Computed values

Q: What does HSE06 give for a substitutional S impurity at the O site adjacent to a substitutional In impurity at the Hf site in baddeleyite-type HfO2 (charge 0, spin 1/2, on the O site with 3 Hf at a mean 2.08 Å, about C1 symmetry, nucleus: Hf with 7 O at 2.07 to 2.24 Å and 1 S at 2.82 Å, 2.82 Å from the atom with the most spin) (remark: this charge is never the stable one; the isotropic part lacks core polarization)?
A: The ¹⁷⁷Hf Fermi contact hyperfine interaction is -12.6 MHz and the dipolar ¹⁷⁷Hf hyperfine coupling constant T (A∥ = a_iso + 2T) is 0.38 MHz.